{"formula": "orthorhombic CuNi5Ge2", "sg": "No. 55", "xc": "DFT-r2SCAN", "optical reflectivity R at 450 nm [%]": 54, "optical reflectivity R at 550 nm [%]": 61, "optical reflectivity R at 633 nm [%]": 67, "optical reflectivity R at 650 nm [%]": 68}
{"formula": "MgPtCu2", "sg": "I-4m2", "xc": "DFT-r2SCAN", "Fermi-level density of states [per eV per atom]": 0.25}
{"formula": "trigonal Au3AgY2", "sg": "No. 164", "xc": "DFT-r2SCAN", "Ag-site Vzz [×10²¹ V/m²]": -2.26, "EFG asymmetry parameter η at the Ag site": 0.00}
{"formula": "Mg3(TeO3)2Cl2", "sg": "C2/m", "xc": "DFT-r2SCAN", "r2SCAN band gap without spin-orbit coupling [eV]": 3.98}
{"formula": "ZrNbAs", "sg": "Pmmn", "xc": "DFT-r2SCAN", "Zr-site Vzz [×10²¹ V/m²]": -7.55, "EFG asymmetry parameter η at the Zr site": 0.12, "magnitude of CQ(Zr) [MHz]": 32.2, "highest-frequency Zr NQR line [MHz]": 9.62, "Nb-site Vzz [×10²¹ V/m²]": 3.50, "EFG asymmetry parameter η at the Nb site": 0.29}
{"formula": "monoclinic GaCo", "sg": "No. 12", "xc": "DFT-r2SCAN", "single-crystal elastic constant C44 [GPa]": 115, "single-crystal elastic constant C55 [GPa]": 60.4, "single-crystal elastic constant C66 [GPa]": 95.6, "single-crystal elastic constant C15 [GPa]": 31.0, "single-crystal elastic constant C25 [GPa]": 15.6, "single-crystal elastic constant C35 [GPa]": -21.8}
{"formula": "cubic Zn6Co", "sg": "No. 225", "xc": "DFT-r2SCAN", "elastic shear modulus [GPa]": 41.3, "Young's modulus E [GPa]": 109, "Poisson coefficient": 0.32, "mass density [g/cm3]": 7.55, "bulk modulus B [GPa]": 104, "universal anisotropy": 2.3}
{"formula": "CuZnCr4Te8", "sg": "F-43m", "xc": "r2SCAN+rVV10", "on-site magnetic moment m_Cu [μ_B]": -0.09, "on-site magnetic moment m_Cr [μ_B]": 3.10}